Simulation summary

ordered Ta₀.₇₅Nb₀.₂₅Sn₂ [P422, no. 89] / DFT-r2SCAN / compression modulus: 108 GPa
PdNbHf [P4/nmm, no. 129] / DFT-PBEsol / compression modulus: 161 GPa
Mg₆YLa [P4/mmm, no. 123] / HSE12 / compression modulus: 40 GPa
Al₂Ir₃Mn [P-3m1, no. 164] / DFT-PBEsol / compression modulus: 249 GPa
Pt₃Co₃ReMn₂V₃ [P-1, no. 2] / MACE-MPA-0 (machine-learned potential) / compression modulus: 200 GPa
TaBa₂O₄ [I4/mmm, no. 139] / DFT-PBEsol / compression modulus: 129 GPa
Co3Cu2 [R-3m] / MACE-MPA-0 (machine-learned potential) / compression modulus: 177 GPa
InPd₃ [Pm-3m, no. 221] / PET-OMAD-S (machine-learned potential) / compression modulus: 157 GPa